compound, case, theory, remark, isotropic hyperfine parameter a(⁶⁹Ga) [MHz], anisotropic part (A∥ − a_iso)/2 of the ⁶⁹Ga hyperfine interaction [MHz]
wurtzite gallium nitride, "substitutional Cd impurity at the Ga site adjacent to a substitutional Mn impurity at the Ga site, charge 0, spin 3/2, about Cs symmetry, nucleus: Ga with 4 N at 1.89 to 2.01 Å, 3.24 Å from the atom with the most spin, mean of 2 alike", r2SCAN on HSE06 geometries, the isotropic part lacks core polarization; in a test radical the isotropic part was over 25% off the all-electron value, 28.7, 1.64
β-gallium oxide, "substitutional S impurity at the O site adjacent to an O vacancy, charge +1, spin 1/2, on the O site with 3 Ga at a mean 1.91 Å and the O site with 3 Ga at a mean 1.91 Å, about C1 symmetry, nucleus: Ga with 3 O at 1.85 to 1.89 Å, with the most spin", PBEsol on HSE06 geometries, this charge is never the stable one; the isotropic part lacks core polarization, 1905, 52.3